Calculated properties

[r2SCAN-L] orthorhombic Al2BAs2Sb (Imm2): directionally averaged hole effective mass (harmonic mean) = 0.237 m₀
[HLE16] orthorhombic CsBa2TaO5 (Immm) (remark: doubtful): directionally averaged hole effective mass (harmonic mean) = 4.316 m₀
[PBEsol] rhombohedral Sc2InAl2N5 (R-3m): directionally averaged hole effective mass (harmonic mean) = 0.614 m₀, Voigt–Reuss–Hill shear modulus = 148.7 GPa, VRH Young's modulus = 364.3 GPa, elastic modulus C11 = 434.4 GPa, elastic modulus C12 = 127.7 GPa
[r2SCAN-L] Ba2SnO4 (Pbam): directionally averaged hole effective mass (harmonic mean) = 1.860 m₀
[r²SCAN] tetragonal CuAgHgI4 (I-4): directionally averaged hole effective mass (harmonic mean) = 0.600 m₀, maximum zone-centre phonon frequency ω_max of the modelled cell = 139.2 cm⁻¹, Ag2HgI4–Cu2HgI4 mixing energy (I-42m endmembers as reference) = -1.659 meV atom⁻¹
[r²SCAN] tetragonal CsRbK4Te2H2 (I4/mmm): directionally averaged hole effective mass (harmonic mean) = 0.803 m₀, maximum zone-centre phonon frequency ω_max of the modelled cell = 880.6 cm⁻¹
[vdW-DF-cx] monoclinic La3YO8 (Cm): directionally averaged hole effective mass (harmonic mean) = 1.471 m₀
[PBEsol] monoclinic ScY2AlO6 (C2/m): directionally averaged hole effective mass (harmonic mean) = 1.036 m₀, Voigt–Reuss–Hill shear modulus = 76.82 GPa, VRH Young's modulus = 201.9 GPa, Poisson's ratio (Hill) = 0.314, longitudinal wave velocity of the polycrystalline aggregate = 7.424 km s⁻¹
[HSE06] TlInBi2S4 (R-3m), 1 + 1 superlattice: directionally averaged hole effective mass (harmonic mean) = 0.228 m₀
[PBEsol] orthorhombic NaTlInNbTe4 (I222): directionally averaged hole effective mass (harmonic mean) = 0.411 m₀, Voigt–Reuss–Hill shear modulus = 5.08 GPa, VRH Young's modulus = 14.11 GPa, Poisson's ratio (Hill) = 0.390, longitudinal wave velocity of the polycrystalline aggregate = 2.153 km s⁻¹
[PBEsol] tetragonal MgY2SiO6 (I4/m) (remark: doubtful): directionally averaged hole effective mass (harmonic mean) = 2.088 m₀
[r²SCAN] rhombohedral Cd2Be2S3Se (R3m): directionally averaged hole effective mass (harmonic mean) = 0.531 m₀
[r²SCAN] rhombohedral CaZn2TeO6 (R3): directionally averaged hole effective mass (harmonic mean) = 3.458 m₀
[PBEsol] monoclinic PbB2Se2S2 (C2) (remark: doubtful): directionally averaged hole effective mass (harmonic mean) = 0.500 m₀
[r²SCAN] orthorhombic Ag2MgGeS2Se2 (Fmm2) (remark: doubtful): directionally averaged hole effective mass (harmonic mean) = 0.395 m₀
[PBEsol] monoclinic YCuSnSe2S (Cc): directionally averaged hole effective mass (harmonic mean) = 0.848 m₀, maximum zone-centre phonon frequency ω_max of the modelled cell = 268.7 cm⁻¹, YCuSnS3–YCuSnSe3 mixing energy (Ama2 endmembers as reference) = 3.585 meV atom⁻¹
[MGGAC] rhombohedral AuIrSe2 (R-3m): directionally averaged hole effective mass (harmonic mean) = 0.751 m₀
[AM05] orthorhombic Al5P2As3 (Imm2): directionally averaged hole effective mass (harmonic mean) = 0.320 m₀
[PBEsol] cubic Ca2ScAuO6 (Fm-3m) (remark: doubtful): directionally averaged hole effective mass (harmonic mean) = 1.967 m₀
[PBEsol] Ga4BAs5 (I-4m2): directionally averaged hole effective mass (harmonic mean) = 0.103 m₀, Voigt–Reuss–Hill shear modulus = 49.32 GPa, VRH Young's modulus = 122.3 GPa, elastic modulus C11 = 149.7 GPa, elastic modulus C12 = 28.36 GPa
[r²SCAN] rhombohedral Cd2InAl3O8 (R-3m): directionally averaged hole effective mass (harmonic mean) = 1.763 m₀
[SOGGA] monoclinic CuCdGaS3 (Cm) (remark: doubtful): directionally averaged hole effective mass (harmonic mean) = 0.227 m₀
[PBEsol] monoclinic K3Mg2BiO6 (C2/m) (remark: doubtful): directionally averaged hole effective mass (harmonic mean) = 2.281 m₀
[vdW-DF3-opt2] trigonal RbKZn2P2 (P-3m1): directionally averaged hole effective mass (harmonic mean) = 0.171 m₀